DFT results

Compound & Case & Method & Remark & Result \\
\hline
alpha-cristobalite SiO2 (101) surface, single silanol coverage 4.9 /nm² & reaction O-HfCl3* + H → O-HfCl2* + HCl (ligand's removal by a hydrogen atom; following O-H* + HfCl4 → O-HfCl3* + HCl; the grafted Hf is bonded to one O and one OH of the surface), 1.63 nm² surface cell & RPBE//r2SCAN+rVV10 & not checked against measurements & ΔE_ads before reaction (negative if bound) 0.04 eV; reaction energy from separated reactants to separated products 0.68 eV; energy of reaction from isolated reactants to isolated products, at the best site identified 0.42 eV; E_rxn with the gaseous product still adsorbed, relative to the separated reactants 0.34 eV; desorption energy of the volatile product 0.35 eV \\
P63mc ZnO containing 2.6×10²¹ cm⁻³ of Hf_Zn substitutional defects (6.25% of Zn sites) & periodic dopants in charge state q = 0, undoped lattice parameters from r2SCAN, w/o SOC & HSE06 on r2SCAN geometries & this method missed its lab check & E_F − E_VBM 4.481 eV; absorption-edge blueshift 2.327 eV; electron effective mass from the plasma frequency 0.648 m_0; bare plasma frequency ω_p 3.36 eV \\